{"compound": "RhAg24Sn7", "space_group": "Imm2", "method": "DFT-r2SCAN", "formation energy [eV/atom]": 0.0}
{"compound": "MgBeSi2As4", "space_group": "No. 82", "method": "DFT-r2SCAN", "formation energy [eV/atom]": -0.3}
{"compound": "YIn2Te4", "space_group": "No. 166", "method": "r2SCAN+rVV10", "formation energy [eV/atom]": -0.8}
{"compound": "Fe3Al8", "space_group": "No. 15", "method": "DFT-r2SCAN", "formation energy [eV/atom]": -0.2}
{"compound": "MgTi3N4", "space_group": "No. 12", "method": "DFT-r2SCAN", "formation energy [eV/atom]": -1.8}
{"compound": "Cd2Zn2Te3Se", "space_group": "No. 5", "method": "r2SCANh", "formation energy [eV/atom]": -0.7}
{"compound": "BaCaSn", "space_group": "No. 62", "method": "DFT-r2SCAN", "formation energy [eV/atom]": -0.8}
{"compound": "CsCl-type GdAl", "space_group": "Pm-3m", "method": "DFT-r2SCAN", "formation energy [eV/atom]": -0.4}
{"compound": "Mn2Pd5Au5", "space_group": "No. 12", "method": "DFT-r2SCAN", "formation energy [eV/atom]": -0.3}
{"compound": "AgCrF4", "space_group": "No. 14", "method": "r2SCAN+U", "formation energy [eV/atom]": -2.4}
{"compound": "Sc6IrO12", "space_group": "R-3", "method": "r2SCAN+rVV10", "formation energy [eV/atom]": -3.3}
{"compound": "La18Mn8GeSb36", "space_group": "No. 5", "method": "DFT-r2SCAN", "formation energy [eV/atom]": -0.9}
{"compound": "MgMn2SnO6", "space_group": "No. 146", "method": "r2SCAN+U+rVV10", "formation energy [eV/atom]": -2.2}
{"compound": "Li9SrPd3", "space_group": "C2/m", "method": "r2SCAN+rVV10", "formation energy [eV/atom]": -0.2}
{"compound": "Ba3In2O6", "space_group": "No. 139", "method": "DFT-r2SCAN", "formation energy [eV/atom]": -2.4}
{"compound": "Ag16AuIn15Te24Se8", "space_group": "P1", "method": "r2SCAN+rVV10", "formation energy [eV/atom]": -0.3}